| Crystal | Space group | Case | Theory | Remark | Result |
|---|---|---|---|---|---|
| ZrPtSb2Br2 | #6 | two-dimensional crystal, 1 layer | r2SCAN+rVV10 | doubtful: the cells may differ in a second way, such as a distortion that only some of them made, so their differences needn't come from the stated change | density of states within about 0.2 eV of the Fermi energy 0.549 states/eV per atom |
| AgRu | #187 | (11-20) slab, 5.4 Å film | r²SCAN | - | density of states within about 0.2 eV of the Fermi energy 1.128 states/eV per atom |
| TaW | - | thin (100)-oriented layer, about 8 Å thick, with Mo for the outermost Ta | GGA-PBEsol | - | density of states within about 0.2 eV of the Fermi energy 1.210 states/eV per atom |
| Fe2B (diiron boride) | #140 | (101) slab, 6.4 Å film | GGA-PBEsol | - | density of states within about 0.2 eV of the Fermi energy 0.836 states/eV per atom; electron spin polarization in an energy window around EF -34.76 %; maximum site-projected spin moment 2.353 μ_B |
| TaSiC2 | #160 | (11-20) slab, 4.8 Å film | optB88-vdW | - | density of states within about 0.2 eV of the Fermi energy 0.275 states/eV per atom |
| MnP-type platinum monogermanide | #62 | (001) slab, 12.2 Å film | DFT-LDA | - | density of states within about 0.2 eV of the Fermi energy 0.363 states/eV per atom |
| delta′-niobium mononitride | - | - | optB86b-vdW | - | density of states within about 0.2 eV of the Fermi energy 0.198 states/eV per atom; average Fermi velocity 4.704 10⁵ m/s |
| ZrSnSe4 | #12 | two-dimensional crystal, 4 layers | DFT-LDA | - | density of states within about 0.2 eV of the Fermi energy 0.289 states/eV per atom |
| NbMoSe4 | #8 | - | r2SCAN+rVV10 | - | density of states within about 0.2 eV of the Fermi energy 0.540 states/eV per atom |
| Pt3In2 | #194 | (0001) slab, 20.6 Å film | PW91 | doubtful | density of states within about 0.2 eV of the Fermi energy 0.317 states/eV per atom |
| HfZr2Ti3N6 | C2/m | (100) surface, 9.3 Å film | r²SCAN | - | density of states within about 0.2 eV of the Fermi energy 0.435 states/eV per atom |
| TaP (tantalum phosphide) | #187 | (11-20) slab, 9.9 Å film | GGA-PBEsol | - | density of states within about 0.2 eV of the Fermi energy 0.474 states/eV per atom |
| ordered NiGe0.5Si0.5 | - | thin (010)-oriented layer, about 12 Å thick (on the ordered crystal's own axes), with Ta for the outermost Ge | DFT-LDA | - | density of states within about 0.2 eV of the Fermi energy 0.624 states/eV per atom |
| PdAuSn6Bi2 | P2 | (001) surface, 5.9 Å film | DFT-LDA | doubtful | density of states within about 0.2 eV of the Fermi energy 0.525 states/eV per atom |
| NbWO4 | #65 | (100) slab, 3.5 Å film | r²SCAN | - | density of states within about 0.2 eV of the Fermi energy 0.555 states/eV per atom |
| CoNiB2 | #11 | (100) slab, 3.7 Å film | GGA-PBEsol | - | density of states within about 0.2 eV of the Fermi energy 0.872 states/eV per atom |
| GeSnC2 | R3m | - | WC | - | density of states within about 0.2 eV of the Fermi energy 0.061 states/eV per atom |
| NaYBi | #139 | (100) slab, 9.6 Å film | GGA-PBEsol | - | density of states within about 0.2 eV of the Fermi energy 0.816 states/eV per atom |
| NbO (niobium monoxide) | #221 | (110) slab, 16.8 Å film | GGA-PBEsol | - | density of states within about 0.2 eV of the Fermi energy 0.511 states/eV per atom |
| Janus PtSSe | #156 | two-dimensional crystal, 3 layers | r²SCAN | doubtful | density of states within about 0.2 eV of the Fermi energy 0.117 states/eV per atom |
| 1T-niobium disulphide | #164 | two-dimensional crystal, 5 layers | PBE+D3(BJ) | - | density of states within about 0.2 eV of the Fermi energy 0.562 states/eV per atom |
| RhCo4 | #87 | (110) slab, 7.9 Å film | RPBE | - | density of states within about 0.2 eV of the Fermi energy 1.168 states/eV per atom; electron spin polarization in an energy window around EF -59.77 %; maximum site-projected spin moment 2.035 μ_B |
| NiAs-type palladium antimonide | - | (10-10) slab, 7.0 Å film | GGA-PBE | - | density of states within about 0.2 eV of the Fermi energy 0.918 states/eV per atom |
| InGaNSb | #156 | - | r²SCAN | - | density of states within about 0.2 eV of the Fermi energy 0.180 states/eV per atom |